Crystal & Space group & System & Theory & Result \\
\hline
spinel Ni$_2$GeO$_4$ & - & Pd substituting for Ni (Pd$_{\mathrm{Ni}}$), 1 in 8 & DFT (r2SCAN) & lattice parameter a 8.286 Å; average bond length at the dopant site (6 nearest neighbors) 2.179 Å; volume change per atom 2.356 % \\
Ni7Sn & Fm-3m & Pt substituting for Ni (next to 12 Ni), 1 in 28 & DFT-PBEsol & lattice parameter a 7.184 Å; average bond length at the dopant site (12 nearest neighbors) 2.581 Å; volume change per atom 1.131 % \\
PtZrSi & P31m & - & DFT-PBEsol & lattice parameter a 6.554 Å; lattice parameter c 3.900 Å \\
AlInPAs & I2$_1$2$_1$2$_1$ & - & DFT (r2SCAN) & lattice parameter a 5.785 Å; length of lattice vector b 5.790 Å; lattice parameter c 11.53 Å \\
NiAs-type NbS & P6$_3$/mmc & Te substituting for S (Te$_{\mathrm{S}}$), 1 in 18 & DFT (r2SCAN) & lattice parameter a 3.338 Å; lattice parameter c 6.649 Å; average bond length at the dopant site (6 nearest neighbors) 2.805 Å; volume change per atom 2.786 % \\
Pt$_3$Ru$_3$MoTa & P-6m2 & Ni substituting for Ru (Ni$_{\mathrm{Ru}}$), 1 in 9 & DFT (r2SCAN) & lattice parameter a 5.540 Å; lattice parameter c 4.405 Å; average bond length at the dopant site (12 nearest neighbors) 2.735 Å; volume change per atom -0.635 % \\
ScPd9Ag2 & P4/mmm & Au substituting for Ag, 1 in 8 & DFT (r2SCAN) & lattice parameter a 3.964 Å; lattice parameter c 11.87 Å; average bond length at the dopant site (12 nearest neighbors) 2.804 Å; volume change per atom 0.030 % \\
Sr3Sc2O6 & I4/mmm & K substituting for Sr (8-fold site), 1 in 9 & DFT (r2SCAN) & lattice parameter a 4.065 Å; lattice parameter c 20.38 Å; average bond length at the dopant site (8 nearest neighbors) 2.752 Å; volume change per atom 1.208 % \\